| Crystal | Symmetry | System | Functional | Remark | Result |
|---|---|---|---|---|---|
| tetragonal (P42/nmc) Hf0.5Zr0.5O2:Er with Er at a cation-site fraction of 6.25% and compensating V_O at an O-site fraction of 1.56% | - | on a (001) polar-phase template at -2% epitaxial strain, in its own energetically favored orientation, one Hf15Zr15Er2O63 quasirandom configuration | HSE06 on r²SCAN+rVV10 geometries | not checked against measurements; 4f levels left out | calculated electronic band gap (counting any defect levels) 5.7 eV |
| GaP | F-43m, #216 | 90° Shockley partials, Burgers vector 1/6⟨112⟩, line along ⟨110⟩, glide plane (111), core structure: glide set, with the double-period reconstruction, dipole array with cores 19 Å apart | r²SCAN | not checked against measurements | lower end of the bond-angle range at the Ga core 93 °; maximum bond angle at the Ga core 137 °; minimum relative change in atomic Voronoi volume at the Ga core, relative to bulk -5.1 %; most positive relative deviation of an atom's Voronoi cell volume from its bulk value at the Ga core 8.3 % |
| Hf substituting for one Al atom at a depth of 4.7 Å in Al(111) | - | - | rev-vdW-DF2 | this method missed its lab check on pure metals | substitution energy of Hf for Al relative to bulk Hf and bulk Al -1.14 eV |
| the gas-phase protolysis MoF6 + HI → MoF5I + HF | - | - | r²SCAN-D4//ωB97X-D3(BJ) | the same calculation in ωB97M-V missed its lab check on activation energies | activation enthalpy ΔH‡ at 298 K for the singlet pathway from isolated reactants 86.6 kJ mol⁻¹ |